Mo(110) with one threefold-site O atom per two top-layer Mo atoms (2×1 periodicity), surface Mo atom (bonded to 2 O and 10 Mo, and to F of the adsorbate; 1.1 Å below the adsorbate-free surface's top heavy atom; one of 3 alike) beside reacted SF6 (split into F3S (on O) and 3 × F (on Mo)), surface coverage 0.89 nm⁻²
functional: PBEsol ΔSCF on r2SCAN+rVV10 geometries
remark: its lab check passed, but had no case like this; other products may be lower
core-level Mo 3d5/2 binding energy (from the Fermi level, calibrated to one measured line): 228.42 eV
core-level Mo 3d5/2 binding-energy shift (relative to the substrate's own line): 0.52 eV

Si(100)-(2×1), with one Cl on each dimer atom, Mo atom (in Cl2MoO2; bonded to 2 O and 2 Cl, and to Cl of the surface) of reacted MoO2Cl2 (turned into Cl3MoO2 (with Cl from the slab, on Si)), coverage 0.85 per nm²
functional: PBEsol ΔSCF on r2SCAN+rVV10 geometries
remark: its lab check passed, but had no case like this; its calibration, in a metal, may not carry over; other products may be lower; less sure, as electrons probably drifted into a level that the hole pulls down; functionals disagree widely; less sure for a transition metal in a compound
core-level Mo 3d5/2 binding energy (from the vacuum level of the adsorbate-free surface, calibrated to one measured line): 236.50 eV

surface-hydroxylated (0001) α-Al2O3 (areal density of bridging OH = 15.3 nm⁻²), Mo atom (in F4Mo; bonded to 4 F, and to 3 O of the surface) of the adsorbed product of the step O-H* + O-MoF5* → (O)2MoF4* + HF (earlier: MoF6 binds at O-H and loses F as HF), surface coverage 0.73 nm⁻²
functional: PBEsol ΔSCF on r2SCAN+rVV10 geometries
remark: its lab check passed, but had no case like this; its calibration, in a metal, may not carry over; the product may have lower forms; less sure, as electrons probably drifted into a level that the hole pulls down; functionals disagree widely; less sure for a transition metal in a compound
core-level Mo 3d5/2 binding energy (from the vacuum level of the adsorbate-free surface, calibrated to one measured line): 237.17 eV